{"formula": "Tl3BO3", "sg": "No. 176", "case": "interstitial H (H_i)", "xc": "r²SCAN+rVV10, against HSE06's band edges", "donor level of interstitial hydrogen below the conduction-band minimum [eV]": 0.45, "acceptor ionisation energy (E_A − E_V) [eV]": 1.61, "distance of the deepest charge transition level from the closer band edge [eV]": 0.45}
{"formula": "Mg2RuH6", "sg": "No. 225", "case": "H interstitial (H_i)", "xc": "r²SCAN, against HSE06's band edges", "donor level of interstitial hydrogen below the conduction-band minimum [eV]": 0.88, "acceptor ionisation energy (E_A − E_V) [eV]": 3.65, "distance of the deepest charge transition level from the closer band edge [eV]": 0.88}
{"formula": "MgAl2S4", "sg": "Fd-3m", "case": "interstitial H", "xc": "r²SCAN, against HSE06's band edges", "donor level of interstitial hydrogen below the conduction-band minimum [eV]": 1.05, "acceptor ionisation energy (E_A − E_V) [eV]": 2.44, "distance of the deepest charge transition level from the closer band edge [eV]": 1.05}
{"formula": "LaLuS3", "sg": "No. 62", "case": "interstitial H (H_i)", "xc": "r²SCAN, against HSE06's band edges", "donor level of interstitial hydrogen below the conduction-band minimum [eV]": 1.48, "acceptor ionisation energy (E_A − E_V) [eV]": 1.90, "distance of the deepest charge transition level from the closer band edge [eV]": 1.48}
{"formula": "Li2PdH6", "sg": "No. 225", "case": "H interstitial (H_i)", "xc": "r²SCAN, against HSE06's band edges", "donor level of interstitial hydrogen below the conduction-band minimum [eV]": 0.41, "acceptor ionisation energy (E_A − E_V) [eV]": 2.63, "distance of the deepest charge transition level from the closer band edge [eV]": 0.41}